SnSiGe2 in Pmm2 by SevenNet-l3i5 (machine-learned potential) → SnGe–SiGe mixing energy (Pmma endmembers as reference) 48.91 meV atom⁻¹